{"compound": "monoclinic hafnium oxide", "system": "hafnium-site lutetium paired with hafnium-site titanium, charge +1, spin 1, about C1 symmetry, nucleus: O with 1 Ti at 2.08 Å and 2 Hf at 2.23 to 2.27 Å, with the most spin", "method": "PBEsol on HSE06 geometries", "isotropic part of the ¹⁷O hyperfine tensor [MHz]": -10.8, "electron–nuclear dipolar coupling constant T for ¹⁷O (A∥ = A_iso + 2T) [MHz]": -39.2, "¹⁷O nuclear quadrupole coupling e²Qq/h [MHz]": -7.75, "atomic spin population (Voronoi partitioning) [electrons]": 0.537}
{"compound": "alpha-alumina", "system": "aluminum-site zinc paired with an interstitial hydrogen atom, charge +2, spin 1, about C1 symmetry, nucleus: O with 3 Al at 1.88 to 2.00 Å, 2.72 Å from the atom with the most spin", "method": "HSE06 hybrid DFT", "isotropic part of the ¹⁷O hyperfine tensor [MHz]": -26.0, "electron–nuclear dipolar coupling constant T for ¹⁷O (A∥ = A_iso + 2T) [MHz]": -59.2, "¹⁷O nuclear quadrupole coupling e²Qq/h [MHz]": -12.2, "asymmetry parameter η": 0.19, "atomic spin population (Voronoi partitioning) [electrons]": 0.763, "s-projected spin magnetization within the atom's PAW sphere [electrons]": 0.012}